DFT results

formula & system & functional & remark & isotropic 115In hyperfine parameter at the most spin-polarized atom in charge state +3 [MHz] \\
\hline
complex of one oxygen vacancy and 2 hydrogen atoms near the a-HfO$_{2}$/a-InGaZnO$_{4}$ interface & a-HfO$_{2}$ side of interface 1, d = 0.0 Å & hybrid DFT (HSE06) & one site in one model; the passivant doesn't stay bonded at the defect; the defect moves or rebonds away from this site; this method missed its lab check & 8923.0 \\